DFT results

r²SCAN+rVV10//rev-vdW-DF2 predicts that the formation of atomic silicon and hexafluoroacetylacetonate from SiOC(CF3)(CHC(CF3)(O)) on Rh(211) (all species adsorbed) (hfac: hexafluoroacetylacetonate) (remark: not checked against measurements; the slab's lower magnetic state isn't used) has a ΔE of reaction with adsorbates at infinite separation of 0.30 eV.
rev-vdW-DF2 gives the reaction CHCHCHC(C)CH* → CHCHCH* + CHCC* on Ni-terminated δ-Ni2Si(100) (axes b < a < c) (remark: not checked against measurements) a ΔE of reaction with adsorbates at infinite separation of 0.38 eV.
rev-vdW-DF2 predicts that the reaction CHCHO* → HCO* + CH* on Mo(111) (remark: not checked against measurements) has a ΔE of reaction with adsorbates at infinite separation of 0.36 eV.
optB88-vdW//rev-vdW-DF2 gives the reaction Ru(CH3NC(CH3)NCH2)(Me-amd)(CO)2* → Ru(Me-amd)(CO)2* + CH3NC(CH3)NCH2* on Ru(10-15) (Me-amd: N,N'-dimethylacetamidinate) (remark: this method puts whole depositions too far uphill) a ΔE of reaction with adsorbates at infinite separation of -1.42 eV.
rev-vdW-DF2//r²SCAN+rVV10 predicts that the reaction GaCl3(g) → GaCl2* + Cl* (dissociative adsorption) at the two atoms of one dimer (bare Ge and bare Ge) on 2×1-reconstructed Ge(001), otherwise H-terminated (cell cross-section 2.56 nm² parallel to the surface) (remark: not checked against measurements) has a best-site reaction energy, separated reactants to product (best of the sites found) of -1.81 eV.
ωB97M-V//r²SCAN+rVV10 gives the reaction O-H* + HBpin → O-B(pin)* + H2 (HBpin = pinacolborane) on methylated a-SiO2 (SiOCH model) with 2.8 Si-CH3 and 1.4 OH per nm² (cell footprint 1.45 nm²) (remark: not checked against measurements; one patch of a glass that a learned potential made; the slab may have a lower form) a reaction energy with the products still adsorbed, referenced to the separated reactants of -1.34 eV, a reaction energy to the fully separated products, referenced to the separated reactants of -1.25 eV and an E_des of the gaseous product of 0.09 eV.
rev-vdW-DF2 gives CH2NHC* → CH2NC* + H* on the Si-terminated CoSi2(111) surface (remark: not checked against measurements) a ΔE of reaction with adsorbates at infinite separation of 0.38 eV.
RPBE//rev-vdW-DF2 predicts that the dissociation of adsorbed CHCC into adsorbed CCC and H on Ni(111) (remark: not checked against measurements) has a ΔE of reaction with adsorbates at infinite separation of 0.49 eV.